Computed values

* W (110), bare, methoxytrimethylsilane adsorbed, 1.13 nm² supercell: transition-state theory on r²SCAN+rVV10 Arrhenius activation energy of molecular desorption at 250 °C 1.00 eV, log10 of the desorption prefactor of the molecularly adsorbed species in s⁻¹ at 250 °C 18.2, decadic logarithm of the molecular desorption rate constant in s⁻¹ at 150 °C 6.3, decadic logarithm of the molecular desorption rate constant in s⁻¹ at 250 °C 8.6, decadic logarithm of the molecular desorption rate constant in s⁻¹ at 350 °C 10.1, decadic logarithm of the molecular desorption rate constant in s⁻¹ at 450 °C 11.2